Simulation summary

crystal, system, method, remark, result
Ga2O3 in the amorphous phase, "Ga atom (bonded to 5 O at 1.89 to 2.02 Å) (the lower in coupling of 2 such), defect-free, quenched sample 5", r²SCAN with semicore states, such values missed their lab check; a learned potential made the glass, ⁷¹Ga QCC (C_Q) -8.6 MHz
amorphous gallium-zinc oxide (5:1 Ga:Zn), "Ga atom (bonded to 5 O; 3.59 Å from the defect) at an O vacancy holding two H (charge 0; as two H on metals; the missing O was bonded to 3 Ga; nearest metals Ga at 1.9 Å, Ga at 2.1 Å, Ga at 2.6 Å, Ga at 3.0 Å and Ga at 3.4 Å)", r²SCAN, such values missed their lab check; a learned potential made the glass, ⁷¹Ga QCC (C_Q) 19.3 MHz; EFG asymmetry parameter η 0.76